{"compound": "Bi₃La₃CaTe", "space_group": "Pm3̄m, cubic", "method": "r²SCAN", "net magnetic moment [μB/atom]": 0.00}
{"compound": "K3Ba2Sb3", "space_group": "I-42m", "method": "r2SCAN+rVV10", "net magnetic moment [μB/atom]": 0.00}
{"compound": "In₃LiBr₆", "space_group": "P2₁/c, monoclinic", "method": "r2SCAN+rVV10", "net magnetic moment [μB/atom]": 0.00}
{"compound": "SrHf(BO3)2", "space_group": "R-3", "method": "r²SCAN", "net magnetic moment [μB/atom]": 0.00}
{"compound": "AlZn₂PS₂", "space_group": "P3m1, trigonal", "method": "r2SCAN+rVV10", "net magnetic moment [μB/atom]": 0.00}
{"compound": "Fe₂Nb", "space_group": "Fd3̄m, cubic", "method": "r²SCAN", "net magnetic moment [μB/atom]": 1.48}
{"compound": "SnOF₂", "space_group": "Imma, orthorhombic", "method": "rev-vdW-DF2", "net magnetic moment [μB/atom]": 0.00}
{"compound": "TiCa₂Si₃O₁₀", "space_group": "P1̄, triclinic", "method": "r²SCAN", "net magnetic moment [μB/atom]": 0.00}
{"compound": "Sn₁₇In₂", "space_group": "P1, triclinic", "method": "r2SCAN+rVV10", "net magnetic moment [μB/atom]": 0.00}
{"compound": "Li2PtSb", "space_group": "F-43m", "method": "r²SCAN", "net magnetic moment [μB/atom]": 0.00}
{"compound": "Na₆HS₂F", "space_group": "Fm3̄m, cubic", "method": "r2SCAN+rVV10", "net magnetic moment [μB/atom]": 0.00}
{"compound": "GeWN₂S", "space_group": "P3m1, trigonal", "method": "r²SCAN", "net magnetic moment [μB/atom]": 0.00}